Computed values

crystal & symmetry & system & functional & result \\
\hline
HfZrNi$_2$Au$_2$Al$_2$ & P3m1 & 1 + 1 superlattice & r2SCAN meta-GGA & formation energy per atom -0.64 eV/atom \\
TiNbCu4Al2 & P4/mmm & 1 + 1 superlattice & DFT (PBEsol) & cell volume per atom 13.5 Å³/atom \\
GeSb$_2$Se$_4$ & - & 2D sheet, two layers, parallel, Se over Se & rev-vdW-DF2 & interlayer binding energy E$_b$ of the two sheets 0.213 J/m^2 \\
K₆OSeS & No. 156 & 1 + 1 superlattice & DFT (PBEsol) & cell volume per atom 27.1 Å³/atom \\